Simulation summary

Task: estimate the r2SCAN result for Al31InN32 (P-43m).
Answer: volume 10.6 Å³ per atom

Q: What does r2SCAN give for D-type erbium disilicate (100)?
A: The surface energy γ is 1.29 J/m².

Task: estimate the r2SCAN result for SnGaFe (I4mm).
Answer: largest local moment 2.24 μB, saturation magnetic polarisation J_s 0.00 T, magnitude of the spin polarization at the Fermi level 0.00 % and FM stabilisation energy against the most favourable competing order -81 meV per magnetic atom

Q: What does an optimally tuned hybrid (PBE-based, with a spin-orbit correction) give for ZnBa2As2 (Ibam)?
A: The calculated difference between the minimum direct gap and the fundamental gap with the optimally tuned hybrid functional is 0.10 eV.

Task: estimate the r2SCAN result for HfScNaO4 (Pmc21).
Answer: density 6.11 g/cm³, E_hull (compound itself excluded from the hull) 10 meV atom⁻¹ and E_coh per atom 6.66 eV per atom

Q: What does r2SCAN give for Heusler AlPd2Sc (110) (Fm-3m)?
A: The workfunction is 4.01 eV.

Task: estimate the r²SCAN+rVV10 result for strontium (Fm-3m) (remark: the magnetic order is undecided).
Answer: largest local moment 0.06 μB, saturation magnetic polarisation J_s 0.04 T and magnitude of the spin polarization at the Fermi level 3 %

Task: estimate the the study of doping limits (r²SCAN, against HSE06's band edges) result for ZnCd2O3 (Cmc21).
Answer: E_pin(p-type) − E_VBM 0.30 eV and n-type pinning energy below the CBM -2.15 eV

Q: What does RPBE give for Au2Er (110) (I4/mmm)?
A: The adsorption energy of intact CO2 (RPBE) is -0.48 eV.

Task: estimate the r²SCAN+U result for sodium manganese silicate (Pc).
Answer: formation energy from the elements -2.48 eV per atom

Task: estimate the derived from HSE06, and from the study of self-trapping (r²SCAN, with the carrier's self-interaction removed), with any spin-orbit correction result for RbCO2N6 (P-1).
Answer: calculated separation of the self-trapped hole level from the CBM (any SOC correction included in the gap) 2.96 eV

Q: What does r²SCAN+D4 give for Nb2TaTe6 (C2/m)?
A: The volume is 26.9 Å³ per atom.

Task: estimate the r2SCAN result for Ir2CoTe6 (C2/m).
Answer: magnetic moment 0.00 μ_B/atom

Q: What does r²SCANh give for MgSr15Ge16O48 (Cm)?
A: The magnetic moment is 0.00 μ_B/atom.

Q: What does derived from HSE06, and from the study of doping limits (r²SCAN+rVV10, against HSE06's band edges) give for InMgCuTe3 (C222)?
A: The energy difference between the n-type and p-type doping limits is 0.69 eV.

Q: What does r2SCAN give for MgNa2Te2 (130) (Ibam) (remark: perhaps lowered by a distortion)?
A: The surface energy γ is 0.29 J/m².